4H-silicon carbide in P63mc, No. 186, beryllium at the silicon position paired with magnesium at the silicon position, 4H polytype, charge -1, spin 1/2, on the hexagonal site of Si and the hexagonal site of Si, about C1 symmetry, nucleus: C with 3 Si at 1.83 to 1.85 Å and 1 Mg at 2.12 Å, 3.38 Å from the atom with the most spin
functional: PBEsol on HSE06 geometries
remark: may be spin-contaminated
isotropic ¹³C hyperfine coupling a: 12.2 MHz
axial ¹³C hyperfine coupling b (A∥ = a + 2b): 12.1 MHz
net spin on the atom (in its Voronoi cell): 0.124 electrons